Computed values

formula; space group; system; method; remark; principal ²⁹Si hyperfine value (smallest in size) [MHz]; principal ²⁹Si hyperfine value (middle in size) [MHz]; principal ²⁹Si hyperfine value (largest in size) [MHz]
4H-SiC; P63mc; defect pair of a substitutional Ga impurity at the Si site and a substitutional F impurity at the C site, 4H polytype, charge +1, spin 1/2, on the hexagonal site of Si and the quasi-cubic site of C, about C1 symmetry, nucleus: Si with 3 C at 1.85 to 1.86 Å, with the most spin; hybrid DFT (HSE06); "this charge is never the stable one; the isotropic part lacks core polarization"; -197; -198; -364
diamond cubic Si; Fd-3m; defect pair of a substitutional Te atom and a substitutional Bi atom, charge 0, spin 1/2, about C3v symmetry, nucleus: Si with 4 Si at 2.34 to 2.36 Å, 5.74 Å from the atom with the most spin, mean of 3 alike; hybrid DFT (HSE06); "probably depends on the cell's size; the isotropic part lacks core polarization"; -21.1; -21.3; -22.3
quartz (SiO2); P3221; defect pair of a substitutional Sn impurity at the Si site and a substitutional Al impurity at the Si site, charge +1, spin 1, about C1 symmetry, nucleus: Si with 4 O at 1.59 to 1.68 Å, 4.39 Å from the atom with the most spin; hybrid DFT (HSE06); "HSE06, which gave the structure, may spread the hole too far; the isotropic part lacks core polarization"; 13.4; 14.1; 14.8
tetragonal HfSiO4; I41/amd; substitutional Ni impurity at the Hf site, charge -2, spin 1, about C2v symmetry, nucleus: Si with 4 O at 1.61 to 1.64 Å, 3.45 Å from the atom with the most spin, mean of 2 alike; hybrid DFT (HSE06); the isotropic part lacks core polarization; -2.28; -2.53; -4.05